formula	space group	system	functional	remark	E_f [eV atom⁻¹]	observed
Zn₃HgSTe₃	Pmm2, #25	-	GGA-PBEsol	-	-0.4	-
α-NiS	P63/mmc	started as P63/mmc	GGA-PBEsol	doubtful: it includes the strain energy of another functional's geometry	-0.4	formation enthalpy = -92.8 kJ/mol (NiAs type, 298 K)
Si₃C₂Ge	Cm, #8	-	GGA-PBEsol	-	0.2	-
Ta2CN	Pmmm	Pmmm order	GGA-PBE	-	-0.8	-